Computed values

| Formula | Space group | Functional | Result |
|---|---|---|---|
| orthorhombic SnIn3Rh2 | Fmm2 | BEEF-vdW | density of states within about 0.4 eV of the Fermi level 0.490 states/eV per atom |
| trigonal Al3AgTi2 | P3m1 | HSE06 | volume 17 Å³ per atom |